DFT-r2SCAN run on CsOsO4 in I4_1/a (remark: the magnetic order is undecided) finished: magnetization M = 0.17 μB/atom
r²SCAN+U+rVV10 run on CoSnF4 in I4/mcm finished: magnetization M = 0.00 μB/atom
DFT-r2SCAN run on NbV3Pd8 in Pmmm finished: magnetization M = 0.00 μB/atom
DFT-r2SCAN run on HfMn2 in R-3m finished: magnetization M = 0.72 μB/atom
r²SCAN+rVV10 run on FeIn2O4(OH) in P3m1 finished: magnetization M = 0.00 μB/atom
r²SCAN+rVV10 run on Al2HfS5 in I-4m2 finished: magnetization M = 0.00 μB/atom
DFT-r2SCAN run on CoPd5Ge3 in P-62m finished: magnetization M = 0.15 μB/atom
r²SCAN+rVV10 run on V2OTe2 in I4/mmm finished: magnetization M = 0.00 μB/atom
DFT-PBEsol run on Ca3NiSi6 in P-3m1 finished: magnetization M = 0.00 μB/atom
r²SCAN+rVV10 run on SiS3 in P-1 finished: magnetization M = 0.00 μB/atom
r²SCAN+rVV10 run on Mg3AgSb3 in P-6m2 finished: magnetization M = 0.00 μB/atom
DFT-r2SCAN run on NiPdCu2 in P4/mmm finished: magnetization M = 0.00 μB/atom
DFT-r2SCAN run on K3FeO2 in P41212 finished: magnetization M = 0.00 μB/atom
r²SCAN+U run on SrLa2MnO6 in P2_1/c finished: magnetization M = 0.00 μB/atom
r²SCAN+U run on NbV2O6 in Cmcm (remark: the magnetic order is undecided) finished: magnetization M = 0.00 μB/atom
DFT-r2SCAN run on YVCo3 in Fm-3m (remark: the magnetic order is undecided) finished: magnetization M = 0.34 μB/atom